Calculated properties

rMS-RPBEl run on monoclinic Ga4In2Te3Se3 [Cm], ultrathin sheet, 1L (remark: doubtful) finished: ionization energy = 5.3 eV